Relaxed structures from a DFT study of the gas-phase ligand exchange WO2(CH3)Cl + Al(CH3)3 → WO2(CH3)2 + Al(CH3)2Cl

They can include metastable forms and fragments. Learned potentials proposed many of the starting structures.

A free molecule (2 C, 6 H, 2 O and 1 W atoms, singlet), relaxed in ωB97X-D3(BJ):
11
pbc="F F F"
W 0.31 -0.324 -0.672
C -1.551 -0.864 0.157
H -2.057 -1.646 -0.432
H -1.4 -1.248 1.18
H -2.209 0.021 0.19
C 1.261 1.168 0.473
H 1.428 0.794 1.498
H 2.235 1.458 0.05
H 0.621 2.066 0.51
O 0.057 0.274 -2.241
O 1.307 -1.699 -0.714

The products' complex (1 Al, 4 C, 1 Cl, 12 H, 2 O and 1 W atoms, singlet), relaxed in ωB97X-D3(BJ):
21
pbc="F F F"
W -0.56 -1.419 -0.562
C -2.609 -0.961 -0.42
H -3.189 -1.352 -1.266
H -2.941 -1.46 0.512
H -2.778 0.117 -0.293
Cl -0.519 0.276 1.501
O 0.477 -0.136 -1.227
O -0.686 -2.59 -1.768
Al 0.789 1.298 -0.1
C -0.175 2.863 -0.738
H -1.216 2.62 -1.011
H -0.215 3.655 0.029
H 0.304 3.3 -1.631
C 0.323 -2.643 0.905
H 1.107 -2.111 1.462
H 0.705 -3.586 0.493
H -0.498 -2.86 1.616
C 2.632 1.253 0.527
H 3.338 1.559 -0.265
H 2.786 1.935 1.38
H 2.927 0.243 0.857

The reactants' complex (1 Al, 4 C, 1 Cl, 12 H, 2 O and 1 W atoms, singlet), relaxed in ωB97X-D3(BJ):
21
pbc="F F F"
W -1.307 0.599 1.342
C -2.644 0.01 -0.183
H -3.226 0.876 -0.526
H -2.152 -0.485 -1.03
H -3.342 -0.701 0.298
Cl -0.841 -0.573 3.25
O -2.403 1.708 1.994
O -0.039 1.583 0.627
Al 1.046 0.317 -0.266
C -0.055 -1.352 0.389
H -1.016 -1.765 0.747
H 0.001 -1.771 -0.634
H 0.699 -1.855 1.014
C 0.788 0.587 -2.184
H 1.25 -0.222 -2.778
H 1.25 1.531 -2.521
H -0.277 0.631 -2.468
C 2.792 0.235 0.598
H 3.371 -0.645 0.266
H 3.404 1.124 0.371
H 2.701 0.168 1.695
